DFT results

We ran HISS on Ir₇SbSi₁₀ (P1, No. 1) (large pair separation) (remark: doubtful: it includes the strain energy of another functional's geometry) and found that its pair interaction energy (negative = attractive) is -0.480 eV.
We ran HSE06 on a (100)-oriented In₄PAs₃ surface (Pmn2₁, No. 31) (film 10.7 angstroms in thickness) and found that its calculated energy band gap is 1.39 eV.